Simulation summary

rev-vdW-DF2 predicts that outward diffusion of H at the Ir(111) surface (1.7 H atoms/nm², from its most stable site 2.15 to 4.3 Å deep to that up to 2.15 Å deep) has an overall activation energy (no ZPE) of 0.46 eV, a zero-point energy correction to the barrier of 0.09 eV and a frequency prefactor evaluated at 300 °C of 6.3e+12 s⁻¹.
rev-vdW-DF2//r2SCAN+rVV10 predicts that the etch step (*Si)SiF3 + F(g) → *Si• + SiF4(g) (F• breaking the last Si-Si back bond; once the site has reacted with 2 F2) on Si(111) capped by a monolayer of F, one on each topmost Si (simulation cell with a 1.15 nm² cross-section parallel to the surface) (remark: r2SCAN+rVV10 missed its lab check on barriers; an adsorbed atom starts beneath the surface; its electronic state is in doubt; no saddle was found; semilocal DFT tends to lower or remove radicals' barriers) has an effective barrier including desorption, defined as the largest rise from any state to a later state of 0.29 eV.
r2SCAN+rVV10 gives the reaction Mg(C5H5)2(g) + NH2* → NH(MgC5H5)* + C5H6(g) (exchange with a surface group; the two bonds swap partners) at a surface Ga atom on otherwise clean Al0.25Ga0.75N(10-10) (a neighbouring N bears H, 1.29 nm² cell) (remark: not checked against measurements; a higher saddle may lie on the way; one random arrangement of the alloy; the saddle covers only a later part of the step) an energetic span of the reaction path, desorption included (largest rise from any state to a later one) of 1.76 eV.
r2SCAN+rVV10 gives the etch step *AuCl + *Cl → AuCl2(g) (the Au is an adatom, and takes Cl from the terrace) on Au(111) with 5.2 Cl per nm² on its terrace (1.16 nm² cell) (remark: not checked against measurements; the open-shell product is less sure) an effective barrier including desorption, defined as the largest rise from any state to a later state of 2.94 eV.
r2SCAN+rVV10 on rescaled rev-vdW-DF2 geometries predicts that inward diffusion of O at the Si-terminated C54-TiSi2(111) surface (axes a < b < c, the most weakly bound atom of an adsorbed layer of 10.3 O atoms/nm² (7 per cell), with the others left on the surface, from its most stable site up to 2.15 Å deep to that 2.15 to 4.3 Å deep) (remark: not checked against measurements; the clean surface is partly reconstructed; metastable, as a structure with another adatom moved lies lower) has an overall activation energy (no ZPE) of 1.94 eV.
RPBE on rescaled rev-vdW-DF2 geometries predicts that outdiffusion of atomic nitrogen at the aluminum/scandium-terminated Al3Sc(111) surface (N coverage 4.6 nm⁻² (4 per cell), least strongly bound atom, lowest-energy site at depth 2.15–4.3 Å → lowest-energy subsurface site at depth ≤ 2.15 Å, others stay on the surface) (remark: not checked against measurements) has an overall activation energy (no ZPE) of 0.96 eV.
RPBE//r2SCAN+rVV10 gives the reaction O-H* + Ni(acac)2 → O-Ni(acac)* + Hacac (first ligand exchange) on hydroxylated α-cristobalite SiO2(101) with 4.9 single silanols per nm² (cell cross-section 1.63 nm² parallel to the surface) (remark: r2SCAN+rVV10 missed its lab check on barriers; a spin crossing wasn't calculated) an energetic span of the reaction path, desorption included (largest rise from any state to a later one) of 1.30 eV.
rev-vdW-DF2 gives inward hopping of F at the Si termination of TaSi2(10-12) (F areal density 1.0 nm⁻², from the energetically preferred site in the top 2.15 Å to that 2.15–4.3 Å below the surface) (remark: not checked against measurements; a host atom moved far off its site; the saddle leads to a state with a displaced host atom) an overall activation energy (no ZPE) of 1.19 eV, a zero-point energy correction to the barrier of -0.01 eV and a frequency prefactor evaluated at 300 °C of 4.4e+12 s⁻¹.